Computed values

Within B3LYP-D4/C-PCM, the intermediate (IM) on the aqueous-phase pathway for Ga–O bond breaking by HCl in the GaCl2(H2O)-OGa(OH)2(H2O) cluster model of Ga2O3 (3 further explicit waters, etchant at 1 mol/L, its parts already together, a path on which the metal first binds the new group; at this point: with the bond whole and a new group other than water on the metal) is found to have a Ga-O bond distance (bond to the leaving group) of 1.889 angstrom.
the intermediate (IM) on the aqueous-phase pathway for Ga–O bond breaking by HF in the GaCl2(H2O)-OGa(OH)2(H2O) cluster model of Ga2O3 (3 further explicit waters, etchant at 1 mol/L, a path on which the metal first binds the new group; at this point: with the bond whole and a new group other than water on the metal) was studied in B3LYP-D4/C-PCM, where its Ga-O bond distance (bond to the leaving group) equals 1.874 angstrom, its Ga–F bond distance (new bond) equals 1.827 angstrom and its angle subtended at the central atom by the added group and the leaving group equals 105 deg.